NaHSe (sodium hydroselenide) (Cc) by an optimally tuned hybrid (PBE-based) -> tuned SR EXX fraction 53.7 %, second central moment of the Wannier function used in the tuning procedure 2.13 Å²
CsRb$_{2}$OCl (I4/mcm) by an optimally tuned hybrid (PBE-based) -> tuned SR EXX fraction 22.9 %, second central moment of the Wannier function used in the tuning procedure 1.76 Å²
TlScS2 (P63/mmc) by an optimally tuned hybrid (PBE-based) -> tuned SR EXX fraction 24.7 %, second central moment of the Wannier function used in the tuning procedure 4.37 Å²
NaPbF$_{3}$ (Cmcm) by an optimally tuned hybrid (PBE-based) -> tuned SR EXX fraction 37.6 %, second central moment of the Wannier function used in the tuning procedure 1.36 Å²
CsBaSb (P4/nmm) by an optimally tuned hybrid (PBE-based) -> tuned SR EXX fraction 30.3 %, second central moment of the Wannier function used in the tuning procedure 5.68 Å²
ordered CaGe$_{0.5}$Si$_{0.5}$N$_{2}$ (I$\bar{4}$) by an optimally tuned hybrid (PBE-based) -> tuned SR EXX fraction 22.1 %, second central moment of the Wannier function used in the tuning procedure 1.63 Å²
TlPF$_{6}$ (thallous hexafluorophosphate) (Pa$\bar{3}$) by an optimally tuned hybrid (PBE-based) -> tuned SR EXX fraction 64.9 %, second central moment of the Wannier function used in the tuning procedure 1.18 Å²
LaTeCl (P4/nmm) by an optimally tuned hybrid (PBE-based) -> tuned SR EXX fraction 32.1 %, second central moment of the Wannier function used in the tuning procedure 3.51 Å²
BaBiO$_{2}$Cl (Cmcm) by an optimally tuned hybrid (PBE-based) -> tuned SR EXX fraction 20.5 %, second central moment of the Wannier function used in the tuning procedure 1.44 Å²
BaCd(SO4)2 (C2) by an optimally tuned hybrid (PBE-based) -> tuned SR EXX fraction 38.9 %, second central moment of the Wannier function used in the tuning procedure 3.22 Å²
HfAs2O6F2 (P-3) by an optimally tuned hybrid (PBE-based) -> tuned SR EXX fraction 31.6 %, second central moment of the Wannier function used in the tuning procedure 1.46 Å²
NaBaSb (P$\bar{6}$2m) by an optimally tuned hybrid (PBE-based) -> tuned SR EXX fraction 28.0 %, second central moment of the Wannier function used in the tuning procedure 4.43 Å²
ordered Rb$_{0.5}$Li$_{0.5}$F (C2/c) by an optimally tuned hybrid (PBE-based) -> tuned SR EXX fraction 47.0 %, second central moment of the Wannier function used in the tuning procedure 0.74 Å²
KBaSb (Pnma) by an optimally tuned hybrid (PBE-based) -> tuned SR EXX fraction 29.9 %, second central moment of the Wannier function used in the tuning procedure 4.75 Å²
double perovskite barium indium tantalate by an optimally tuned hybrid (PBE-based) -> tuned SR EXX fraction 23.8 %, second central moment of the Wannier function used in the tuning procedure 1.39 Å²
KLu2AuO4 (P-3m1) by an optimally tuned hybrid (PBE-based) -> tuned SR EXX fraction 31.9 %, second central moment of the Wannier function used in the tuning procedure 2.43 Å²
LiGaS$_{2}$ (lithium gallium disulfide) (Pna2$_{1}$) by an optimally tuned hybrid (PBE-based) -> tuned SR EXX fraction 33.5 %, second central moment of the Wannier function used in the tuning procedure 1.91 Å²
K2PdAs2 (Cmcm) by an optimally tuned hybrid (PBE-based) -> tuned SR EXX fraction 19.6 %, second central moment of the Wannier function used in the tuning procedure 3.52 Å²
Mg$_{2}$AlTaO$_{6}$ (R3) by an optimally tuned hybrid (PBE-based) -> tuned SR EXX fraction 31.2 %, second central moment of the Wannier function used in the tuning procedure 0.94 Å²
Ba2BiTaO6 (R-3) by an optimally tuned hybrid (PBE-based) -> tuned SR EXX fraction 21.9 %, second central moment of the Wannier function used in the tuning procedure 1.40 Å²